1. gaseous MoOBr3⁻, triplet, anion of: tribromooxomolybdenum: ωB97X-D3(BJ) internuclear separation R(Mo–O) 1.661 Å, center–ligand internuclear distance R(Mo–Br) 2.494 Å, θ(Br–Mo–Br) 104 degrees, smallest bromine–molybdenum–oxygen angle 114 degrees, θ$_{max}$(Br–Mo–O) 115 degrees
2. tetragonal perovskite barium titanate, zinc dopant on a barium site: DD-RSH-CAM (remark: the perfect host is probably unstable at 0 K) distance between Zn and its nearest neighbor O in the +4 charge state 1.96 Å, displacement of Zn from the lattice site in charge state +4 0.96 Å, distance between Zn and its nearest neighbor O in the +3 charge state 2.01 Å, displacement of Zn from the lattice site in charge state +3 1.11 Å, distance between Zn and its nearest neighbor O in the 0 charge state 2.02 Å, displacement of Zn from the lattice site in charge state 0 1.18 Å